Computed values

[HSE06-D3(BJ)//r2SCAN+rVV10] H-terminated Si(111) except at the reaction site, reaction PH3(g) → PH2* + H* (dissociative adsorption) at two neighbouring top atoms (bare Si and bare Si), A = 1.15 nm² per surface cell (remark: not checked against measurements): adsorption energy before reaction (negative if bound) = -1.19 eV, E(product) − E(separated reactants) = -2.72 eV
[ωB97M-V//r2SCAN+rVV10] SiO2(0001) (α-quartz) with a surface hydroxyl density of 9.7 nm⁻² in the form of geminal silanols, etch step (*O)2Si(OH)2 + HBr(g) → (*O)2SiBr(OH) + H2O(g) (HBr replacing OH), surface area of 1.44 nm² per cell (remark: not checked against measurements): adsorption energy before reaction (negative if bound) = -0.26 eV, energy of reaction between the separated reactants and the separated products = 0.56 eV, reaction energy before product desorption, relative to the separated reactants = 0.31 eV, desorption energy of the product molecule = 0.24 eV